Calculated properties

Formula & Case & Method & Remark & Result \\
\hline
reaction Ni(tmeda)Cl2* → Ni(tmeda)Cl* + Cl* on Al/Ni-terminated NiAl(110) precovered with 5.5 C2H5 per nm² & 1.64 nm² cell, tmeda: tetramethylethylenediamine & harmonic transition-state theory on RPBE//rev-vdW-DF2 & the layer has a lower arrangement that the search missed; the saddle has no imaginary mode on a rigid slab; the layer rearranges into a higher form than its reference, and a lower one may exist; the search may have missed a lower arrangement of the layer; any barrier to entering the layer is left out; may be too fast, as any rise to the separated fragments isn't counted; may be bound too weakly, as this method favours another spin & log10 of the reactive sticking probability at 300 °C, assuming no blocking by the layer -19.3 \\
added Zr atom in a-SiCN:H (H content 39 at.%) & q = +2, E$_F$ = E$_g$/2 above the VBM, average of the lowest-energy sites of all cells & DD-PBE0 on r²SCAN geometries & not checked against measurements; the glass is a bond-switching model & solution energy relative to an isolated Zr atom -3.80 eV \\